{"formula": "Ni2InTe", "sg": "Pbcm", "case": "neutral Te vacancy, 32-atom cell", "xc": "DFT-HSE06", "DOS within ~0.4 eV of EF [states/eV per atom]": 0.410}
{"formula": "YCu2Ga2", "sg": "P4/nmm", "xc": "r2SCAN+SOC", "DOS within ~0.2 eV of EF [states/eV per atom]": 0.440}
{"formula": "SrAgGe3", "sg": "I4mm, no. 107", "case": "(100) surface, 9.1 Å thick film", "xc": "MS-B86bl", "WF [eV]": 3.55}
{"formula": "Ti3S", "sg": "Cmcm, no. 63", "xc": "DFT-PBEsol", "cell volume per atom [Å3/atom]": 14.6}
{"formula": "Ba5TaN4F2", "sg": "Amm2, no. 38", "xc": "HISS", "DOS within ~0.4 eV of EF [states/eV per atom]": 0.167}
{"formula": "Nb4Sn3", "sg": "I4/mmm", "xc": "DFT-PBEsol", "E_f [eV/atom]": -0.19}
{"formula": "Mg3CdSn2O8", "sg": "Imm2, no. 44", "case": "neutral oxygen vacancy (next to 3 Mg and 1 Sn), calculated in a cell of 28 atoms", "xc": "DFT-r2SCAN", "mean outward displacement of first-shell atoms from the defect site [Å]": 0.095, "max. displacement of host atoms [Å]": 0.318}
{"formula": "In4As3Sb", "sg": "Pmm2", "case": "S substituting for As (site 2 of 2), 1 in 12", "xc": "vdW-DF3-opt2", "remark": "doubtful: it includes the strain energy of another functional's geometry", "substitution energy [eV]": -0.54}